Computed values

Measurements on PbS (Fm-3m) find a refractive index of 4 (at 10600 nm, 298 K) and a refractive index of 3.9 (at 589 nm). PbS in P63/mmc was studied in r2SCAN shifted to the HSE06 gap with spin–orbit coupling, where its refractive index at 589 nm (across c) equals 3.39 and its refractive index at 589 nm (along c) equals 5.10.
Within r2SCAN shifted to the HSE06 gap, RhSbSe in Pca21 is found to have a refractive index at 589 nm (along a) of 5.28, a refractive index at 589 nm (along b) of 5.71 and a refractive index at 589 nm (along c) of 5.27.